DFT results

Q: What does rev-vdW-DF2 give for ReMoS4 (R3m, no. 160) (at 6 GPa)?
A: The cell volume per atom is 16.1 Å3/atom.

Task: estimate the SevenNet-0 (machine-learned potential) result for Ti3LiO4 (Cmmm, no. 65) (at 5 GPa).
Answer: cell volume per atom 9.1 Å3/atom